DFT results

compound; case; theory; remark; result
wurtzite CoO(0001) with 5.7 bridging OH per nm² (a model of cobalt's native oxide); reaction O-H* + Mo(NtBu)2(NMe2)2 → O-Mo(NtBu)2(NMe2)* + HNMe2 (Mo(NtBu)2(NMe2)2 = bis(tert-butylimido)bis(dimethylamido)molybdenum), 1.40 nm² cell, gas at 10 Pa; transition-state theory on rev-vdW-DF2//r2SCAN+rVV10; "this method missed its lab check on sticking probabilities; this method nearly closes the oxide's gap"; "Arrhenius Ea of the reaction from the adsorbed state at 250 °C 0.14 eV; log10 of the surface reaction rate constant relative to the adsorbed state, k in s⁻¹, T = 250 °C 11.6; lg(k_rev/s⁻¹), T = 250 °C 5.3; log10 of the reactive sticking probability at 250 °C 0.0"
amorphous WO3 with 4.1 OH per nm² (a model of tungsten's native oxide); reaction MoO2(acac)2 → MoO2(acac)* + acac* (MoO2(acac)2 = bis(acetylacetonato)dioxomolybdenum), 1.46 nm² cell, gas at 10 Pa; transition-state theory on optB88-vdW//r2SCAN+rVV10; "r2SCAN+rVV10 missed its lab check on sticking probabilities; a higher saddle may lie on the way; an approximate top, which may be no true saddle; one patch of a glass that a learned potential made; with estimated vibrations"; "Arrhenius Ea of the reaction from the adsorbed state at 250 °C 0.91 eV; log10 of the surface reaction rate constant relative to the adsorbed state, k in s⁻¹, T = 250 °C 3.6; lg(k_rev/s⁻¹), T = 250 °C 0.6; log10 of the gross forward rate per site in s⁻¹ at 250 °C, not corrected for the reverse reaction 3.1"
amorphous HfO2 with 6.7 OH/nm²; "reaction [C2H5S2]* + HfCl4 → Cl* + [C2H5S2]HfCl3 at a full inhibitor layer of 1,2-ethanedithiol (bound by ethanedithiol + OH* → C2H5S2* + H2O; 3.3 per nm²), 1.19 nm² slab cell, gas phase at 10 Pa"; transition-state theory on r2SCAN+rVV10; "not checked against measurements; an unconfirmed saddle; one patch of a glass that a learned potential made; with estimated vibrations"; "Arrhenius Ea of the reaction from the adsorbed state at 250 °C 0.58 eV; base-10 logarithm of the Arrhenius A factor for reaction from the adsorbed precursor state in s⁻¹ at 250 °C 13.1; log10 of the surface reaction rate constant relative to the adsorbed state, k in s⁻¹, T = 250 °C 7.5; lg(k_rev/s⁻¹), T = 250 °C 6.8; log10 of the reactive sticking probability at 250 °C -0.2"
methylated amorphous SiO2 (a model of SiOCH), with 2.8 Si-CH3 and 1.4 OH per nm², carrying the product of O-H* + Ru(acac)2(CO)2 → O-Ru(acac)(CO)2* + Hacac; reaction Ru(acac)(CO)2* + H2 → RuH(CO)2* + Hacac, 1.45 nm² slab cell, gas phase at 10 Pa; transition-state theory on optB88-vdW//r2SCAN+rVV10; "not checked against measurements; one patch of a glass that a learned potential made; the slab may have a lower form"; "Arrhenius Ea of the reaction from the adsorbed state at 250 °C 0.80 eV; log10 of the surface reaction rate constant relative to the adsorbed state, k in s⁻¹, T = 250 °C 5.0; lg(k_rev/s⁻¹), T = 250 °C 3.1; Arrhenius activation energy for desorption of the gaseous product at 250 °C 1.45 eV; common logarithm of k_des in s⁻¹ for the volatile product at 250 °C 4.1; log10 of the reactive sticking probability at 250 °C -8.2"
pristine (100) surface of TiN; "reaction Mo(CO)6 → Mo(CO)5* + CO* at a full inhibitor layer of acetylacetone (enol) (bound by Hacac → C5H7O2* + ½ H2; 3.4 per nm²), 1.78 nm² slab cell, gas phase at 10 Pa"; transition-state theory on optB88-vdW//r2SCAN+rVV10; "not checked against measurements; its electronic state is in doubt; with estimated vibrations"; "Arrhenius Ea of the reaction from the adsorbed state at 250 °C 1.55 eV; log10 of the surface reaction rate constant relative to the adsorbed state, k in s⁻¹, T = 250 °C -4.4; log10 of the gross forward rate per site in s⁻¹ at 250 °C, not corrected for the reverse reaction -12.9"
bare W(110); "reaction [C6H5N]H* + AlEt3 → [C6H5N]AlEt2* + C2H6 (AlEt3 = triethylaluminium) at a full inhibitor layer of aniline (bound by aniline → C6H6N* + ½ H2; 2.7 per nm²), 1.48 nm² cell, gas at 10 Pa"; transition-state theory on r2SCAN+rVV10; "not checked against measurements; with estimated vibrations"; "Arrhenius Ea of the reaction from the adsorbed state at 250 °C 1.11 eV; base-10 logarithm of the Arrhenius A factor for reaction from the adsorbed precursor state in s⁻¹ at 250 °C 13.0; log10 of the surface reaction rate constant relative to the adsorbed state, k in s⁻¹, T = 250 °C 2.4; lg(k_rev/s⁻¹), T = 250 °C -0.6; Arrhenius activation energy for desorption of the gaseous product at 250 °C 0.42 eV; log10 of the pre-exponential of the product desorption step in s⁻¹ at 250 °C 15.8"
Pt (111), bare; "reaction Ru(dmpd)2 → C14H21Ru* + H* (by C-H scission; Ru(dmpd)2 = bis(2,4-dimethylpentadienyl)ruthenium), 1.07 nm² slab cell, gas phase at 10 Pa"; transition-state theory on r2SCAN+rVV10; "this method missed its lab check on sticking probabilities; a higher saddle may lie on the way; its electronic state is in doubt; the adsorbed molecule has a nearly broken bond"; "Arrhenius Ea of the reaction from the adsorbed state at 250 °C 1.12 eV; base-10 logarithm of the Arrhenius A factor for reaction from the adsorbed precursor state in s⁻¹ at 250 °C 13.8; log10 of the surface reaction rate constant relative to the adsorbed state, k in s⁻¹, T = 250 °C 3.0"
AlN(0001), with NH2 on three in four of the top Al atoms and NH3 on the rest, carrying the product of Mo(cht)(CO)3 → Mo(cht)(CO)2* + CO; reaction Mo(cht)(CO)2* + H2 → Mo(cht)(CO)2(H2) (which leaves the surface), 1.00 nm² slab cell, gas phase at 10 Pa; transition-state theory on HSE06-D3(BJ)//r2SCAN+rVV10; "not checked against measurements; a higher saddle may lie on the way; an unconfirmed saddle; the polar slab has an unscreened field"; "Arrhenius Ea of the reaction from the adsorbed state at 250 °C 0.68 eV; log10 of the surface reaction rate constant relative to the adsorbed state, k in s⁻¹, T = 250 °C 4.9; log10 of the reactive sticking probability at 250 °C -7.3"